hydroxylated monoclinic HfO2(-111), with 2.3 terminal OH and 2.3 bridging OH per nm², surface O atom (bonded to 3 Hf, and to Hf of the adsorbate; 1.3 Å below the adsorbate-free surface's top heavy atom) beside the adsorbed product of the step O-Hf(OtBu)3* + H2O → O-Hf(OH)(OtBu)2* + tBuOH (earlier: Hf(OtBu)4 binds at O-H and loses OtBu as tBuOH), coverage 0.76 per nm² / r2SCAN+rVV10 (remark: the product may have lower forms) / shortest O–Hf bond: 2.19 Å / largest bond length d(O–Hf): 2.32 Å / distance from surface O to the bonded Hf atom of the adsorbate: 2.14 Å